Calculated properties

Crystal	Symmetry	Case	Theory	Remark	Result
Si-I	-	interstitial iron atom paired with substitutional gold (Fe_i–Au_Si), net charge -1, S = 2 spin state, roughly Cs-symmetric	PBEsol on HSE06 geometries	the ground state is unsure; another electronic state than HSE06's; not a gapped ground state in this method	total gold spin population 0.14 electrons; total iron spin population 2.19 electrons; total silicon spin population 1.67 electrons
MgO	Fm-3m	gold replacing magnesium (AuMg), charge +1, spin 1, about Oh symmetry	HSE	-	total gold spin population 0.92 electrons; total magnesium spin population 0.01 electrons; total oxygen spin population 1.07 electrons